Computed values

According to HSE06 on r2SCAN geometries, an In atom (bonded to 6 O; 3.80 Å from the defect) at an O vacancy holding one H (charge +1; as H on metal; the missing O was bonded to 3 In and 1 Ga; nearest metals Ga at 1.8 Å, In at 2.3 Å, In at 2.4 Å, Ga at 3.2 Å and In at 3.3 Å) in amorphous indium gallium oxide with an atomic In:Ga ratio of 1:1 (remark: such values missed their lab check, which had only other elements; a learned potential made the glass) has a nuclear quadrupole interaction constant C_Q(¹¹⁵In) of -207 MHz. At the rev-vdW-DF2 level, MoCp(CO) adsorbed on Mo(321) shows an adsorbate net charge from Bader charge analysis of -1.24 e, a change in work function due to adsorption of one adsorbate per 1.11 nm² of -0.35 eV and a top harmonic vibrational frequency of the adsorbed species of 3151 1/cm. According to r²SCAN, an additional Ca atom in organosilicate glass (SiCOH) containing one CH3 group for every three Si (in the 0 charge state, mean over the most stable site of each cell) (remark: the glass is a bond-switching model) has an atoms-in-molecules (AIM) charge on Ca of 1.61 e and a spin moment of the whole cell (N↑ − N↓) of 0 Bohr magnetons. According to r²SCAN, an O atom (bonded to 1 Ga and 2 Zn; 1.55 Å from the defect) at interstitial H (charge +1; as a hydroxyl; nearest metals Zn at 2.3 Å, Ga at 2.5 Å, In at 2.6 Å, Zn at 2.8 Å and In at 2.9 Å) in a-InGaZnO4 at a low density of 5.53 g/cm³ (remark: such values missed their lab check; a learned potential made the glass) has a C_Q(¹⁷O) of 3.10 MHz and an asymmetry parameter of the nuclear quadrupole interaction of 0.64. At the PBEsol on HSE06 geometries level, a F-for-O substitution (FO) in rutile TiO2 (P42/mnm, no. 136) (charge 0, spin 1/2, about Cs symmetry, nucleus: O with 3 Ti at 1.88 to 2.02 Å, 2.02 Å from the atom with the most spin) (remark: the sign means little, as η is near 1) shows a ¹⁷O quadrupolar coupling constant C_Q of 0.98 MHz. At the DD-PBE0 on HSE06 geometries level, a Nb-for-Si substitution (NbSi) in α-quartz SiO2 (P3221, no. 154) (charge -1, spin 1, about C2 symmetry, nucleus: Si with 4 O at 1.58 to 1.63 Å, 3.17 Å from the atom with the most spin, mean of 2 alike) shows a Voronoi spin population of the atom of 0.002 electrons. At the transition-state theory on optB88-vdW//r2SCAN+rVV10 level, the reaction BuNH2 → C4H11N* (in which the surface's N-Si bond parts; BuNH2 = butylamine) on a-Si3N4 with an areal density of 4.3 per nm² for NH2 and 4.3 per nm² for NH (1.16 nm² slab cell, gas phase at 10 Pa) (remark: r2SCAN+rVV10 missed its lab check on sticking probabilities; its edge-sharing tetrahedra may be unusually reactive; one patch of a glass that a learned potential made; other bonds change too; the product can fall back, so it assumes a further step that takes 1 s; the slab has a lower form) shows a log10 of the net rate per site in s⁻¹ at 150 °C, ignoring competing reactions of -2.9, a log10 of the net rate per site in s⁻¹ at 250 °C, ignoring competing reactions of -2.5, a log10 of the net rate per site in s⁻¹ at 350 °C, ignoring competing reactions of -3.2 and a log10 of the net rate per site in s⁻¹ at 450 °C, ignoring competing reactions of -4.7. According to rev-vdW-DF2//r2SCAN+rVV10, the removal of one surface atom as RuO2F2(g) on (0001) surface of ruthenium with a quarter monolayer of oxygen in a (2×2) array of hcp hollows, following uptake of 7.9 fluorine atoms per square nanometer (1.01 nm² supercell) (remark: not checked against measurements; an upper bound) has a minimum removal energy over the sites sampled, any ligands coming from the surface of 7.29 eV. According to rev-vdW-DF2 on r2SCAN+rVV10 geometries, one H atom on free-standing pristine monolayer h-BN (remark: r2SCAN+rVV10 missed the one such barrier measured; bonds of the sheet break open; partly strain, at r2SCAN+rVV10's lattice constant) has a ΔE from the free atom to the saddle point for through-sheet diffusion of 2.82 eV and an energy relative to ½ H2 (at the transition state for passing through) of 5.24 eV. According to PBEsol, P42/nmc tetragonal Hf0.5Zr0.5O2:(La,F), La on 3.12% of cation sites, F on 1.56% of anion sites (stress-free, Zr16Hf15LaO63F SQS supercell, one configuration) (remark: not checked against measurements) has a one third of the trace of the optical dielectric tensor of 5.33. At the harmonic transition-state theory on optB88-vdW//rev-vdW-DF2 level, the reaction C2H2* → 2 CH* on Rh(111) precovered with 4.0 N per nm² (1.01 nm² cell) (remark: the same calculation in rev-vdW-DF2 missed its lab check on clean surfaces' barriers; the saddle has no imaginary mode on a rigid slab; DFT didn't follow the whole path) shows a log10 of the forward rate constant in s⁻¹ at 200 °C of 5.5, a log10 of the forward rate constant in s⁻¹ at 300 °C of 6.8, a log10 of the forward rate constant in s⁻¹ at 400 °C of 7.7 and a log10 of the reverse reaction rate per site in s⁻¹ at unit coverages and 300 °C of 5.6. According to rev-vdW-DF2 on r2SCAN+rVV10 geometries, the reaction Si-N + H2S → Si-SH + H-N of one molecule with one Si-N bond in hydrogenated amorphous SiCN with 39 atomic percent hydrogen (simulated as Si36N22C28H54) (mean of representative bonds, n = 3) (remark: barely checked against measurements; the glass is a bond-switching model; probably about 0.2 eV too low, to judge by coupled cluster on molecules; many such bonds gave no path; at some sites the attacked bond doesn't fully break; at some sites it includes a lasting rearrangement of the glass) has a TS energy (relative to the isolated molecule and bare glass) of 1.53 eV. According to DD-r2SCAN, a H–N defect pair (H_i–N_O) in monoclinic HfO2 (P21/c, no. 14) (O site with 3 Hf ligands, mean bond length 2.08 Å, net spin moment 1 μB when the charge is +1 and 0 μB when it is 0) (remark: one charge is never the lowest (negative U); the host also self-traps holes; from an extrapolated curve; such barriers missed their lab check, and real ones can be far lower) has a classical barrier to hole trapping by the defect in charge state 0, from configuration-coordinate curves of 0.05 eV. According to r2SCAN+rVV10, Sc-doped polar orthorhombic HfO2 (Pca2₁) with Sc on 12.5% of cation sites and charge-compensating vacancies on 3.12% of O sites ((001) film, in-plane biaxial strain -2%, a single quasi-random Hf28Sc4O62 configuration) (remark: not checked against measurements) has an a-axis lattice parameter of 5.100 Å, a lattice constant b of 4.929 Å and a c lattice parameter of 5.122 Å. At the HSE06 on r2SCAN geometries level, an O atom (of a hydroxyl; neighbours Ga at 1.86 Å (which has 5 O), Ga at 1.95 Å (5 O); H at 0.970 Å; 0.97 Å from the defect) at interstitial H (charge +1; as a hydroxyl; nearest metals Ga at 2.3 Å, Ga at 2.3 Å, Ga at 2.8 Å, Ga at 2.8 Å and Ga at 3.2 Å) in amorphous-phase Ga2O3 (remark: such values missed their lab check; a learned potential made the glass; the sign means little, as η is near 1) shows a C_Q(¹⁷O) of 6.91 MHz and an asymmetry parameter of the nuclear quadrupole interaction of 0.80. At the HSE06 level, the Tc interstitial (Tc_i) in diamond cubic Si (net magnetization 1 μB (q = 0), 2 μB (q = -1)) (remark: such energies were too low in their lab check) shows a vertical emission energy for recombination of a conduction band electron with the defect in charge state 0 of 0.16 eV, a vertical excitation energy from the defect level to the CBM, initial charge state -1 of 0.19 eV, a vertical emission energy for radiative hole capture at charge state -1 of 0.95 eV and an E_abs for hole photoemission to the valence band from q = 0 (vertical) of 0.98 eV. At the ωB97X-D3(BJ) level, the transition structure for formation of Rh(CH2CHCH2)2Cl and Al(CH2CHCH2)Cl2 via gas-phase ligand exchange of Rh(CH2CHCH2)3 with AlCl3 (singlet PES, step 1/2) shows a magnitude of ν_imag of 53 1/cm and a Hirshfeld charge of the first reactant fragment of 0.44 e. At the rev-vdW-DF2 level, the reaction CH3C* → CH3* + C* on Sc/Si-terminated ScSi(010) (axes c < a < b) (remark: this method missed its lab check) shows a reaction barrier measured from the adsorbed reactant of 1.50 eV. According to rev-vdW-DF2, the reaction Ni(CH3CH(CH3)NC(CH3)NC(CH3)CH3)(iPr-amd)* → Ni(iPr-amd)* + CH3CH(CH3)NC(CH3)NC(CH3)CH3* on Al/Ni-terminated NiAl(110) (iPr-amd: N,N'-diisopropylacetamidinate) (remark: this method puts whole depositions too far uphill) has a ΔE_rxn (species adsorbed separately) of -0.28 eV. According to optB88-vdW//r2SCAN+rVV10, the reaction [C4H9O3P]H* + Mo(NtBu)2(NMe2)2 → [C4H9O3P]Mo(NtBu)2(NMe2)* + HNMe2 (Mo(NtBu)2(NMe2)2 = bis(tert-butylimido)bis(dimethylamido)molybdenum) at a full inhibitor layer of butylphosphonic acid (bound by BuPO3H2 → PC4H10O3* + ½ H2; 5.6 per nm²) on pristine TiN(100) (surface cell area 1.78 nm²) (remark: not checked against measurements; from a constrained structure, not a true saddle) has an apparent activation energy relative to the separated reactants of 8.63 eV. According to LDA on r2SCAN+rVV10 geometries, a free-standing rock-salt (Fm-3m) MgO(210) slab with 16 cation layers (2×1 slab model with a 39 Å² cross section, 4 H2O added to each of its two faces) (remark: not checked against measurements; sensitive to the arrangement of H) has an unsigned vacuum potential jump ΔV_vac between opposite faces of 0.00 eV. According to rev-vdW-DF2, CN adsorbed on Si-terminated tetragonal MoSi2(112) has a shortest C-Si distance (adsorbate C, surface Si) of 1.86 Å and a C–N bond length in the adsorbate of 1.17 Å. At the r2SCAN+rVV10 level, the reaction HfCp(NMe2)3 → C11H22HfN3* + H* (by C-H scission; HfCp(NMe2)3 = (cyclopentadienyl)tris(dimethylamido)hafnium) at a full inhibitor layer of pivalic acid (bound by tBuCOOH → C5H9O2* + ½ H2; 3.4 per nm²), less one molecule per cell, on bare Cu(111) (1.48 nm² cell) (remark: an unconfirmed saddle; the inhibitors move aside, over an unknown barrier) shows a partial charge of the reacting Cu atom at the transition state from Bader analysis of 0.13 e, a partial charge of the reacting C atom at the transition state from Bader analysis of -0.38 e and a partial charge of the reacting H atom at the transition state from Bader analysis of -0.06 e. According to r2SCAN + spin-orbit coupling, orthorhombic Cs5Cd2Tl11 (Amm2, no. 38) (relaxed using the r2SCAN functional, a the shortest axis and b the longest) has a v_F (Fermi-surface average) of 4.25 ×10⁵ m/s.